First-principles data

MnCo$_{7}$ (Im$\bar{3}$m) was studied in r2SCAN, where its formation energy from the elements equals -0.1 eV per atom.

AgCu2Sc3TeSe5 (P31m) was studied in r2SCAN, where its magnetization M equals 0.0 μB per atom.

Within strained cells' levels (r²SCAN, without spin-orbit coupling), ZnSnTe$_{2}$ (R3m) (temperature: 600, bands: hse06, carriers: holes, doping: 19) is found to have a deformation potential E$_{def}$ of the valence band of 3.2 eV.

Sr$_{8}$Ni$_{7}$H$_{24}$ (P$\bar{3}$m1) was studied in r2SCAN, where its α$_{sol}$ (flat surface) equals 55 %, its daylight transmittance at a film thickness of 200 nm equals 3 %, its LSPR quality factor −ε′/ε″ (λ = 555 nm) equals 0.00 and its reflectance (555 nm) equals 14 %.